According to r²SCAN, Ba1 Ge2 Pt5 (space group Immm, #71) (remark: with spin-orbit coupling) has an energy above competing phases of 33 meV/atom.
At the r2SCAN+rVV10 level, Al2BiAs (space group I-42d) (remark: with spin-orbit coupling) shows an energy above competing phases of 64 meV/atom.
At the r²SCAN level, Ba1 Bi1 Hg2 (space group Fm-3m, #225) (remark: with spin-orbit coupling) shows an energy above competing phases of 44 meV/atom.
According to r²SCAN, Hg1 Mo1 O4 (space group P2/c, #13) (remark: with spin-orbit coupling) has an energy above competing phases of 44 meV/atom.
At the r²SCAN level, Hf5 Sc1 Si4 (space group Amm2, #38) (remark: with spin-orbit coupling) shows an energy above competing phases of 31 meV/atom.
According to r²SCAN, PtAg3 (space group Pm-3m) (remark: with spin-orbit coupling) has an energy above competing phases of 37 meV/atom.
According to r²SCAN, Ba1 O4 Sn3 (space group P-62c, #190) (remark: with spin-orbit coupling) has an energy above competing phases of 32 meV/atom.
At the r2SCAN+rVV10 level, CuGa3P2Se2 (space group Fmm2) shows an energy above competing phases of 22 meV/atom.
According to r²SCAN, Bi1 Nb1 Ti2 (space group P4_2/mmc, #131) (remark: with spin-orbit coupling) has an energy above competing phases of 87 meV/atom.
At the r2SCAN+U level, CaCrO3 (space group Pnma) shows an energy above competing phases of 47 meV/atom.
At the r2SCAN+rVV10 level, Sb1 Se1 Th1 (space group P4/nmm, #129) (remark: with spin-orbit coupling) shows an energy above competing phases of 32 meV/atom.
According to r²SCAN, Al1 N2 Zr4 (space group P6_3/mmc, #194) has an energy above competing phases of 103 meV/atom, a cohesive energy of 6.37 eV/atom and a states at Fermi level of 0.40 per eV per atom.